Calculated properties

Task: estimate the SevenNet-0 (machine-learned potential) result for a (001)-oriented surface of NiLa2S [Cmcm, no. 63] (6.2 Å thin film).
Answer: surface energy per unit area 0.83 J m-2

Q: What does hybrid DFT (HSE06) give for the (010) surface of RhPtGe2 [Pmn21] (5.5 Å film)?
A: The mean density of states in a window of roughly ±0.2 eV centred on EF is 0.428 states/eV per atom.

Task: estimate the PBEsol+U result for a neutral O interstitial in KLiMnCl6 [P312] (27-atom cell).
Answer: total spin magnetic moment of the cell 11 Bohr magnetons and highest spin moment of any atom 3.345 Bohr magnetons

Task: estimate the HLE16 result for the (100) surface of Cs2TlSb [Imm2] (11.5 Å film).
Answer: E_vac − E_CBM 1.71 eV

Task: estimate the EAM (force field) result for Cu2Ni7 [P-62m, no. 189].
Answer: V/N 11.4 Å^3/atom

Q: What does HSE03 give for neutral Va_Sn (site 2 of 4) in Sn4Ge11Si [P3m1, no. 156] (48-atom supercell)?
A: The mean density of states in a window of roughly ±0.4 eV centred on EF is 0.132 states/eV per atom.

Q: What does HLE17 give for Bi_Ge in SnSrGeO5 [C2/c, no. 15] (1 out of 4)?
A: The theoretical highest occupied to lowest unoccupied eigenvalue gap is 0.380 eV.

Task: estimate the DFT (r2SCAN) result for TaFeCaO5 [C2/c, no. 15].
Answer: E_onset (α = 10 μm⁻¹) 3.389 eV, R at 589 nm 15.83 %, refractive index n (λ = 589 nm) 2.321, extinction coefficient at 589 nm 0.000, refractive index n (λ = 193 nm) 1.912 and extinction coefficient at 193 nm 1.149

Task: estimate the HSE12s result for Pd3IrSc2Si4 [C222, no. 21].
Answer: mean density of states in a window of roughly ±0.4 eV centred on EF 0.326 states/eV per atom

Task: estimate the DFT (r2SCAN) result for Sb_Ti in monoclinic TiBa2O4 (1 out of 4).
Answer: total spin magnetic moment of the cell 1 Bohr magnetons and highest spin moment of any atom 0.185 Bohr magnetons

Q: What does PET-MAD-S 1.6 (machine-learned potential) give for a (010)-oriented surface of InCa2 [Pnma, no. 62] (5.3 Å thin film)?
A: The surface energy per unit area is 0.61 J m-2.

Q: What does DFT (PBEsol) give for Mg substituting for Ge in GeSe2 [I-42d] (1 in 16) (remark: doubtful: the moment doesn't fit the electron count, so bands are partly filled on this k-mesh)?
A: The total spin magnetic moment of the cell is 1.75 Bohr magnetons and the highest spin moment of any atom is 0.116 Bohr magnetons.

Q: What does hybrid DFT (HSE06) give for a (100)-oriented surface of CuCs2BrCl6 [I4/mmm, no. 139] (3.7 Å thin film)?
A: The E_vac − E_CBM is 5.66 eV.

Task: estimate the DFT (r2SCAN) result for neutral Va_P in Al2In2PSb3 [P-4m2, no. 115] (32-atom supercell).
Answer: mean outward displacement of first-shell atoms from the defect site -0.250 Å and largest displacement magnitude among host-lattice atoms 0.296 Å

Q: What does N12 give for a (100)-oriented slab of CuWTi (thickness: approx. 8 Å, indexing: ordered cell, substitution: Pt for outermost Cu)?
A: The theoretical electronic band gap is 0.00 eV.

Task: estimate the HSE06+D3(BJ) result for Cd_Zr in ZrS3 [P2_1/m, no. 11] (1 out of 8).
Answer: theoretical largest eigenvalue gap in the neighborhood of the Fermi level 1.244 eV and theoretical highest occupied to lowest unoccupied eigenvalue gap 0.361 eV
In experiments on undoped ZrS3 (monoclinic, P21/m), the optical gap is 2.17 eV (single crystal, optical transmission).